First-principles data

[GGA-PBEsol] L12 Ni3Ti(111) surface, 8.2 Å thin film: surface energy per unit area = 2.43 J/m²
[LDA (VWN)] Ag (R-3m), (11-20) surface, 5.7 Å film (remark: doubtful: it includes the strain energy of another functional's geometry): surface energy per unit area = 1.37 J/m²; vs experimental value: Ag (Fm-3m): mean surface energy 1.1 J/m²
[PET-OMat-S (machine-learned potential)] rubidium graphite(10-10) surface (P6/mmm, no. 191), 4.3 Å thin film: surface energy per unit area = 2.01 J/m²
[r²SCAN] β-tin nitride(0001) surface, 8.6 Å thin film (remark: doubtful: it includes the strain energy of another functional's geometry): surface energy per unit area = 1.86 J/m²
[GGA-PBEsol] chalcopyrite cadmium tin phosphide(110) surface (I-42d, no. 122), 4.2 Å thin film: surface energy per unit area = 0.57 J/m²
[GGA-PBE] Cd2HgTe3 (I-4m2), (100) surface, 9.4 Å film: surface energy per unit area = 0.16 J/m²
[SevenNet-0 (machine-learned potential)] MnBi (P63/mmc), (10-10) surface, 3.7 Å film: surface energy per unit area = 0.50 J/m²
[LDA] stishovite (silica) (P42/mnm, no. 136), (110)-oriented surface, 14.7 Å thin film: surface energy per unit area = 1.68 J/m²; vs experimental value: SiO2 (amorphous): mean surface energy 0.27 J/m² (surface enthalpy)